According to r²SCAN, the 119Sn Mössbauer spectrum of Sr2MgNiSn6 (space group P-3m1, no. 164) has an isomer shift at Sn nuclei (CaSnO3 or SnO2 standard) of 2.26 mm/s, a quadrupole splitting (QS) at the Sn site of -0.19 mm/s, an EFG Vzz (Sn) of 2.04 ×10²¹ V/m² and an asymmetry parameter η of the Sn EFG tensor of 0.82.

At the r²SCAN level, Y5InGe2 (space group I4/mcm, no. 140) shows a Curie-Weiss temperature θCW of 13 K.

According to r²SCAN shifted to the HSE06 gap, Li2Sr2ZrS5 (space group C2/m, no. 12) has a computed absorption onset energy minus bandgap of 0.80 eV, a threshold energy for direct absorption of 10 per micrometer of 3.40 eV, a coefficient of direct absorption for 589 nm light of 0.088 per μm and an ideal PCE at 0.5 μm absorber thickness (direct transitions only) of 11.1 %.

At the r²SCAN level, MgIn2Ga (space group P4/mmm) shows an optical absorption per unit volume of a small spherical particle in water between 400 and 700 nm of 4.2 μm²/μm³ and an optical absorption per unit volume of a small spherical particle in water between 700 and 1350 nm of 0.90 μm²/μm³.

According to r²SCAN, Sc2Fe2B2C (space group C2/m, no. 12) has a net magnetic moment μ of 0.00 μB/atom.

At the r²SCAN+U level, Sr(VO)2(PO4)2·4H2O (space group Cc, no. 9) shows an average Bader volume per Sr atom of 16.8 Å^3, an average Bader volume per V atom of 7.4 Å^3, an average Bader volume per H atom of 1.7 Å^3, an average Bader volume per P atom of 2.7 Å^3 and an average Bader volume per O atom of 14.6 Å^3.

At the r²SCAN level, Y2ScRu (space group Imm2, no. 44) shows a reflectance at 450 nm of 48 %, a reflectance at 550 nm of 49 %, a reflectance at 633 nm of 48 % and a reflectance at 650 nm of 49 %.

According to r²SCAN, LaNpN3 (space group Pnma) has a net magnetic moment μ of 0.00 μB/atom.

According to r²SCAN, Cr2CoGe (space group F-43m, no. 216) has a bulk modulus B0 of 131 GPa.

At the HSE06 level, molybdenum trifluoride (MoF3) (space group R-3c, no. 167) shows a size of the largest magnetic moment inside any molybdenum atomic sphere of 1.75 μB. Experiment gives it an ordered moment of 3 μB (distorted ReO3 type, for Mo).

At the r²SCAN level, Ba3Pt4Ga2 (space group C2/m, no. 12) shows a Ba-5d N(EF) per eV per Ba atom of 0.35, a Pt-5d N(EF) per eV per Pt atom of 0.19, a Ga-4s N(EF) per eV per Ga atom of 0.073 and a Ga-4p N(EF) per eV per Ga atom of 0.48.

According to r²SCAN, Ni5Pt2Cu2 (space group C2/m, no. 12) has a V/N of 11.9 A^3/atom.

At the r²SCAN+rVV10 level, C6H17Cl2N3O5Pt (space group P-1) shows an E(VB) − E(VB−1) of 0.00 eV.

According to r²SCAN, BaAg4Sn6 (space group P-6m2, no. 187) has a D(EF) with spin-orbit interaction of 0.38 per eV per atom.

At the r²SCAN level, La2AgPtO6 (space group C2/m, no. 12) shows an occupation n_4d per Ag atom of 9.4, a centroid of the occupied Ag 4d PDOS (E_VBM = 0) of -3.56 eV, an occupation n_5d per La atom of 1.1, a centroid of the occupied La 5d PDOS (E_VBM = 0) of -3.38 eV, an occupation n_4f per La atom of 0.2 and a centroid of the occupied La 4f PDOS (E_VBM = 0) of -2.50 eV.

According to r²SCAN+U, SrCu4TiO(PO4)4 (space group P4212, no. 90) has an average net Bader charge per Sr atom of 1.76 e, an average net Bader charge per Cu atom of 1.29 e, an average net Bader charge per Ti atom of 2.37 e, an average net Bader charge per P atom of 3.88 e and an average net Bader charge per O atom of -1.46 e.